Computed values

When trigonal Br₆Mg₂Th (space group P3m1, no. 156) is calculated with HSE06, the theoretical E_gap is 0.68 eV.